{"formula": "Ti2AlAg", "sg": "P4/mmm", "xc": "RPA@r²SCAN", "energy of mixing from TiAl and TiAg in the P4/mmm structure [meV/atom]": 2.579}